With Tersoff (force field), we obtain for hexagonal Ge₃Si (P-6m2) (uniaxial [0001] strain of +3%) an elastic strain energy of 9.254 meV per atom and a uniaxial stress (tension positive) of 4.504 GPa.